First-principles data

B2 TaMo; DFT (PBEsol) (remark: doubtful: the average over energy may be far from the value at the Fermi level itself, and can even change the other way); average DOS within approximately ±0.4 eV of the Fermi level 0.739 states/eV per atom
ordered Mg0.25Zn0.25Cd0.5F2 (space group #71); DFT (PBEsol); lattice parameter along the a axis 6.549 Å; unit-cell parameter b 6.962 Å; c lattice constant 6.989 Å; ρ 4.862 g/cm3; mean distance to the closest neighbouring atom 2.040 Å
CuAu-ordered InGaP2 (space group P-4m2); GW (G0W0@PBE); computed energy gap 1.69 eV; vs observed: Ga0.5In0.5P (alloy, F-43m): band gap 1.92 eV (298 K, totally disordered alloy, near 1:1 Ga:In)
AgSbS2 (space group #47), +1.6% biaxial strain parallel to (001); PET-OMat-S (machine-learned potential); energy relative to the unstrained structure 1.955 meV per atom; mean biaxial stress (tension positive) 0.766 GPa
SrLa3Ni2O8 (space group #38); DFT (r2SCAN); net magnetic moment μ 0.21 μ_B/atom
α-GeTe, +1.6% biaxial strain parallel to (11-20); DFT (r2SCAN) (remark: without LO-TO splitting); highest-frequency Γ mode without LO–TO splitting 160 cm-1; vs observed: unstrained GeTe (rhombohedral, R3m): highest zone-centre phonon 123 cm⁻¹ (A1 mode, Raman)
Ti3VSi4 (space group Pmmm), +2.4% uniaxial strain along [100]; DFT (PBEsol); lattice parameter along the a axis 3.585 Å; unit-cell parameter b 4.137 Å; c lattice constant 7.462 Å; ρ 4.605 g/cm3; mean distance to the closest neighbouring atom 2.575 Å; shortest Si–neighbor distance in the first coordination shell 2.559 Å
Sc2SeTe2 (space group #160); GW (G0W0@PBE); computed energy gap 1.33 eV